Calculations on Nb2W4C3Si3 (P3m1) with HSE06 yield an energy of formation of -0.14 eV per atom. Calculations on HfWNbC3 (P3m1) with BEEF-vdW yield an energy of formation of 0.02 eV per atom. With PET-MAD-S 1.6 (machine-learned potential), we obtain for V4C3 (C2/m) an energy of formation of -0.60 eV per atom. Calculations on BaNb2F6 (P-31m) with PBEsol yield an energy of formation of -2.80 eV per atom. Calculations on Hg3Cd3S2Se4 (P1) with rVV10 (remark: doubtful: it includes the strain energy of another functional's geometry) yield an energy of formation of -0.35 eV per atom. Calculations on AuRbS (Cmcm) with HSE06 yield an energy of formation of -0.83 eV per atom. Calculations on V2CP MAX phase (P63/mmc) with r²SCAN-L yield an energy of formation of -0.76 eV per atom. Calculations on ZnCu6Pt (P4/mmm) with optB88-vdW (remark: doubtful: it includes the strain energy of another functional's geometry) yield an energy of formation of -0.10 eV per atom. With RPA@r²SCAN, we obtain for SnCuAg (I4mm) (remark: doubtful: it includes the strain energy of another functional's geometry) an energy of formation of 0.08 eV per atom. Calculations on AlIn3N3P (Cm) with PBEsol yield an energy of formation of -0.23 eV per atom. With PET-OMat-S (machine-learned potential), we obtain for AlRh3Ca2 (R-3m) an energy of formation of -0.61 eV per atom. With PBEsol, we obtain for ZnAuPd (Cm) an energy of formation of -0.37 eV per atom.